We ran r²SCAN+rVV10 on TiAlS3 (Cm) (remark: the magnetic order is undecided) and found that its largest local moment is 0.57 μ_B, its spontaneous magnetization is 0.00 T, its abs((N_↑ − N_↓)/(N_↑ + N_↓)) at E_F is 4 % and its E(lowest non-FM order) − E(FM) is -1 meV per magnetic atom.

When HoBaLi3O4 (Pnma) is calculated with r2SCAN meta-GGA, the theoretical density is 5.84 g/cm3 and the energy above the lowest-energy combination of other phases is 3 meV per atom.